Calculated properties

Formula  Symmetry  Theory  Result
KNa2AlP2  Ibam  r²SCAN + spin-orbit coupling  spin splitting ΔEVB 0.00 meV; coefficient α of the SOC-induced valence-band spin splitting 0.00 eV Å; CB spin splitting 0.00 meV; spin-splitting strength α in the conduction band 0.00 eV Å
Ba₃Pb₂B₃O₉Br  No. 20  r²SCAN + spin-orbit coupling  spin splitting ΔEVB 0.00 meV; coefficient α of the SOC-induced valence-band spin splitting 0.07 eV Å; CB spin splitting 240 meV; spin-splitting strength α in the conduction band 0.70 eV Å
K2Hg3Si2S8  C2  r²SCAN + spin-orbit coupling  spin splitting ΔEVB 9 meV; coefficient α of the SOC-induced valence-band spin splitting 0.15 eV Å; CB spin splitting 0.00 meV; spin-splitting strength α in the conduction band 0.07 eV Å
BiHP4O12  P-1  r²SCAN + spin-orbit coupling  spin splitting ΔEVB 0.00 meV; coefficient α of the SOC-induced valence-band spin splitting 0.00 eV Å; CB spin splitting 0.00 meV; spin-splitting strength α in the conduction band 0.00 eV Å
PSeS₃  No. 14  r²SCAN + spin-orbit coupling  spin splitting ΔEVB 0.00 meV; coefficient α of the SOC-induced valence-band spin splitting 0.00 eV Å; CB spin splitting 0.00 meV; spin-splitting strength α in the conduction band 0.00 eV Å
potassium lithium titanium oxide KLiTiO₃  No. 63  r²SCAN + spin-orbit coupling  spin splitting ΔEVB 0.00 meV; coefficient α of the SOC-induced valence-band spin splitting 0.00 eV Å; CB spin splitting 0.00 meV; spin-splitting strength α in the conduction band 0.00 eV Å
HgN2Br2  C2/m  r²SCAN + spin-orbit coupling  spin splitting ΔEVB 0.00 meV; coefficient α of the SOC-induced valence-band spin splitting 0.00 eV Å; CB spin splitting 0.00 meV; spin-splitting strength α in the conduction band 0.00 eV Å
francium gold sulfide FrAuS₂  No. 63  r²SCAN + spin-orbit coupling  spin splitting ΔEVB 0.00 meV; coefficient α of the SOC-induced valence-band spin splitting 0.00 eV Å; CB spin splitting 0.00 meV; spin-splitting strength α in the conduction band 0.00 eV Å
Ag₂SiSe₃  No. 9  r²SCAN + spin-orbit coupling  spin splitting ΔEVB 17 meV; CB spin splitting 0.00 meV; spin-splitting strength α in the conduction band 0.15 eV Å
AgP2  P21/c  r²SCAN + spin-orbit coupling  spin splitting ΔEVB 0.00 meV; coefficient α of the SOC-induced valence-band spin splitting 0.00 eV Å; CB spin splitting 0.00 meV; spin-splitting strength α in the conduction band 0.00 eV Å
C₁₃H₁₉Cl₂NO  No. 2  r²SCAN + spin-orbit coupling  spin splitting ΔEVB 0.00 meV; coefficient α of the SOC-induced valence-band spin splitting 0.00 eV Å; CB spin splitting 0.00 meV; spin-splitting strength α in the conduction band 0.00 eV Å
C12H12BrIO2  P-1  r²SCAN + spin-orbit coupling  spin splitting ΔEVB 0.00 meV; coefficient α of the SOC-induced valence-band spin splitting 0.00 eV Å; CB spin splitting 0.00 meV; spin-splitting strength α in the conduction band 0.00 eV Å